Task: estimate the r2SCAN result for K2AgGa3F12 (potassium silver gallium fluoride) in R-3m.
Answer: formation energy from the elements -2.78 eV/atom

Task: estimate the r2SCAN+U result for cubic strontium nickelate.
Answer: d ln M/d ln V 1.60 and hydrostatic bulk modulus 139 GPa

Q: What does r2SCAN+rVV10 give for intermetallic BaLaIr in P-3m1?
A: The N(EF) with SOC is 0.62 per eV per atom.

Task: estimate the r2SCAN result for NaCaAsO4 in Pnma.
Answer: DOS effective mass md* of the conduction band 0.49 m_e, 300 K effective density of conduction-band states NC 8.7e+18 per cm³, E_CB2 − E_CB1 1.16 eV, effective mass (holes) 6.8 m_e, hole DOS effective mass 9.3 m_e and VB effective density of states at room temperature 7.2e+20 per cm³

Task: estimate the r2SCAN result for Ca2MgIr3Si4 (calcium magnesium iridium silicide) in P-4m2.
Answer: N(EF) with SOC 0.49 per eV per atom and cohesive energy Ec including the spin-orbit interaction 5.11 eV/atom

Q: What does r2SCAN+rVV10 give for cesium europium chloride (CsEuCl3) in Pm-3m?
A: The absolute difference between majority- and minority-spin VBM energies is 4.73 eV and the opposite-spin CBM relative to the overall CBM is 0.10 eV.

Task: estimate the r2SCAN result for intermetallic Ag4Au3In in C2/m.
Answer: ħω_p (intraband, unscreened) 7.66 eV, minimum unscreened plasma energy over polarizations 7.16 eV, −ε′/ε″ (633 nm) 2.7, absorptance averaged over the solar spectrum in the opaque limit 18 %, daylight transmission at 10 nm thickness 43 % and width of the energy range where the principal components of Re ε differ in sign 0.00 eV

Q: What does r2SCAN+rVV10 shifted to the HSE06 gap give for C21H16O3 in P2_1?
A: The n (λ = 589 nm, E at 18° to a) is 1.91, the nb(589 nm) is 1.93 and the principal refractive index at 589 nm (axis inclined 22° to c) is 1.98.

Q: What does r2SCAN+rVV10 give for NaLuPo2 in R-3m?
A: The absolute value of eQV_zz/h at the lutetium nucleus is 106 MHz, the highest nuclear quadrupole resonance frequency of lutetium is 22.8 MHz, the Po-site Vzz is -0.24 ×10²¹ V/m² and the Po-site field-gradient asymmetry parameter is 0.00.

Task: estimate the r2SCAN+U result for Fr2PuI6 (francium plutonium iodide) in Fm-3m.
Answer: average Bader volume of Fr 47.9 Å³, average Bader volume of Pu 20.9 Å³ and average Bader volume of I 53.6 Å³

Task: estimate the r2SCAN+rVV10 result for BiScCl6 (bismuth scandium chloride) in C2.
Answer: electron effective mass m* 17.00 m_e

Task: estimate the r2SCAN+rVV10 result for RbBaInAs2 (rubidium barium indium arsenide) in C2/m.
Answer: formation energy from the elements -0.82 eV/atom

Task: estimate the r2SCAN result for intermetallic Ti4Ru in R-3m.
Answer: real dielectric function ε1(633 nm) 7.8 and absorptive part ε2 of the complex permittivity for 633 nm light 29

Task: estimate the r2SCAN+rVV10 result for K3TlNp2S6 (potassium thallium neptunium sulfide) in C2/m.
Answer: Tl-site Vzz 9.90 ×10²¹ V/m² and Tl-site field-gradient asymmetry parameter 0.64

Task: estimate the r2SCAN+rVV10 result for CrPaTe4 (chromium protactinium telluride) in C2/m.
Answer: calculated minimum direct energy gap 0.96 eV and bandgap calculated with spin–orbit coupling (SOC) 0.73 eV

Q: What does r2SCAN give for intermetallic Y3Co2Ga9 in Immm?
A: The calculated energy gap is 0.00 eV.